Computed values

* alpha-Nb₂C (space group Pnma), (100) surface: r2SCAN surface energy per unit area 3.30 J/m2
* Ca₃SnF₂ (space group Pnma), (120) surface: r2SCAN surface energy per unit area 0.75 J/m2
* Li₄Ta₃NbO₁₂ (space group R3), (101̄4) surface: r2SCAN surface energy per unit area 1.02 J/m2
* La₃YO₆ (space group R3̄), (112̄3) surface: r2SCAN surface energy per unit area 1.03 J/m2
* Mo₅Cr₁₁ (space group Pm), (101̄) surface: r2SCAN+rVV10 surface energy per unit area 3.00 J/m2
* Nb₆AlSn (space group Pm3̄), (321) surface: r2SCAN surface energy per unit area 2.16 J/m2
* CaSb₄Te₇ (space group P3̄m1), (0001) surface: r2SCAN+rVV10 surface energy per unit area 0.16 J/m2
* HfNb₅C₄ (space group C2/m), (112̄) surface: r2SCAN surface energy per unit area 2.14 J/m2
* CaGe₄O₉ (space group C2), (110) surface: r2SCAN (remark: may be polar) surface energy per unit area 1.22 J/m2
* LuMnSi (space group Pnma), (101) surface: r2SCAN surface energy per unit area 1.52 J/m2
* Cu₄MnTe₄ (space group I4̄2m), (114) surface: r2SCAN surface energy per unit area 0.40 J/m2
* Zr2NiCu (space group P21/m), (012) surface, no spin: r2SCAN surface energy per unit area 1.78 J/m2
* ordered Ag₂Te₀.₅Se₂.₅ (space group Pm), (101) surface: r2SCAN+rVV10 (remark: perhaps lowered by a distortion) surface energy per unit area 0.46 J/m2
* Sr₄CaSi₃ (space group I4/mcm), (001) surface: r2SCAN surface energy per unit area 0.78 J/m2
* Ag2CrF8 (space group P-1), (111) surface: r2SCAN surface energy per unit area 0.10 J/m2
* MgTeO₄ (space group P2/c), (111̄) surface: r2SCAN surface energy per unit area 0.97 J/m2